Computed values

Calculations on rhombohedral Ca<sub>3</sub>ZnMnO<sub>6</sub> (R-3c) with r2SCAN+U yield a mean net atomic charge of Ca from Bader analysis of 1.58 e, a mean net atomic charge of Zn from Bader analysis of 1.28 e, a mean net atomic charge of Mn from Bader analysis of 1.94 e and a mean net atomic charge of O from Bader analysis of -1.33 e.
With r2SCAN shifted to the HSE06 gap, we obtain for rhombohedral MgGe(SO<sub>4</sub>)<sub>3</sub> (R3c) a refractive index n (λ → ∞) of 1.59, a clamped-ion dielectric permittivity ε(∞) of 2.53, a refractive index n (λ = 589 nm) of 1.60, a birefringence Δn at long wavelengths of 0.001, an optical anisotropy Δn (589 nm) of 0.002 and an Abbe coefficient of 69.
Calculations on rhombohedral LiYbS<sub>2</sub> (R-3m) with HSE06 yield a computed band-gap energy of 2.23 eV.
Calculations on Tl₃Mn₂USe₆ (No. 12) with r2SCAN+rVV10 yield an electron band mass of 1.20 m_0.
With HSE06, we obtain for rhombohedral SrNi<sub>2</sub>TeO<sub>6</sub> (R3) a largest magnitude of the magnetisation integrated over one Ni-centred atomic sphere of 1.71 μ_B.
Calculations on rhombohedral EuMoF<sub>6</sub> (R-3) with HSE06 yield a computed band-gap energy of 0.53 eV.
Calculations on Hf3Fe5P4 (Pm) with r2SCAN yield a mean net atomic charge of Hf from Bader analysis of 1.61 e, a mean net atomic charge of Fe from Bader analysis of 0.14 e and a mean net atomic charge of P from Bader analysis of -1.38 e.
Calculations on triclinic C<sub>18</sub>H<sub>54</sub>B<sub>2</sub>P<sub>2</sub>Si<sub>4</sub> (P-1) with r2SCAN+rVV10 yield an effective electron mass at 21° to the [1−1−1] direction of 0.67 m_0, an electron effective mass m<sub>e</sub>* at 17° from a of 0.77 m_0 and an effective electron mass at 7° to the [01−1] direction of 0.89 m_0.
With r2SCAN, we obtain for cubic Zr<sub>6</sub>PtIn (Pm-3) (remark: metallic, and in good metals electrons carry most of the heat) a carrier thermal conductivity at 300 K according to the Wiedemann–Franz law of 8.0 W/m·K, a B/G of 2.66, a longitudinal sound velocity of 4.57 km s⁻¹, a shear sound velocity of 2.29 km s⁻¹, an average sound velocity of 2.57 km s⁻¹, a Debye temperature θ<sub>D</sub> of 276 K and a minimum lattice thermal conductivity of 0.66 W/m·K.
With r2SCAN, we obtain for tetragonal TiNi<sub>4</sub>P<sub>2</sub> (P4<sub>2</sub>/mnm) a D(E<sub>F</sub>) of 0.73 per eV per atom.
With r2SCAN, we obtain for orthorhombic Pb<sub>3</sub>RuO<sub>7</sub> (Cmmm) a mean atomic volume of 13.9 Å3/atom.
Calculations on hexagonal ordered In<sub>0.25</sub>Ga<sub>0.75</sub>Te (P6<sub>3</sub>mc) with r2SCAN+rVV10 yield an effective mass of conduction electrons within the a–b plane of 0.26 m_0 and an electron effective mass along c of 0.33 m_0.